DFT results

crystal, symmetry, system, functional, remark, work function Φ [eV]
Ir4Ti4Zr5, "I4/m, tetragonal", "(110) surface plane, slab thickness = 14.9 Å", DFT-PBEsol, -, 3.5
InAgSr3, -, "(001) thin film, thickness ≈ 11 Å, indexed as {110} in the underlying tetragonal cell, Tl substituted for the outermost In", DFT-PBEsol, -, 2.9
Ga3Sr2, "Cmcm, orthorhombic", "(001) surface plane, slab thickness = 8.6 Å", DFT-HSE06, -, 3.1
Ag7Au2, "P-62m, hexagonal", "(10-10) surface plane, slab thickness = 13.7 Å", DFT-r2SCAN, -, 4.5
NiCo4Ru, "Amm2, orthorhombic", "(010) surface plane, slab thickness = 5.0 Å", DFT-r2SCAN, doubtful, 4.4
CoY3Te, "P21/m, monoclinic", "(110) surface plane, slab thickness = 10.4 Å", vdW-DF2, -, 3.6
CaMnFeGe2, I-4m2, "(100) surface, 3.9 Å film", DFT-r2SCAN, -, 3.9
LaNi2SnP, P4/nmm, "(100) surface, 4.3 Å film", vdW-DF-cx, -, 3.7
MgHf4Zn, P4/mmm, "(101) surface, 12.2 Å film", HSEsol, -, 3.4
Hf2Pt2GaBi, -, "(110) film, about 9 Å thick, with P for the outermost Bi", DFT-r2SCAN, -, 4.2
ordered Zr0.5Ti0.5Pd, -, "(110) thin film, ≈13-Å-thick layer with the outermost Pd substituted by Zn, indices in the ordered crystal's lattice basis", vdW-DF-cx, -, 3.3
Bi2AuMg6, "P-62m, hexagonal", "(10-10) surface plane, slab thickness = 6.6 Å", DFT-r2SCAN, -, 3.9
Sn3Ge4C, "P3m1, trigonal", "(11-20) surface plane, slab thickness = 8.1 Å", DFT-PBEsol, -, 4.5
MoSi2-type Al2Os, -, "(100) surface plane, slab thickness = 9.5 Å", DFT-r2SCAN, doubtful, 4.3
Al2BAs3, "I-4m2, tetragonal", "(100) surface plane, slab thickness = 5.6 Å", SCAN+rVV10, doubtful, 5.2
Al5Co3Ru2, "P4/mmm, tetragonal", "(101) surface plane, slab thickness = 11.3 Å", DFT-HSE06, -, 3.9